Q: What does HSE06 give for Ge3Pb5 (Fmm2)?
A: The calculated energy band gap is 0.00 eV.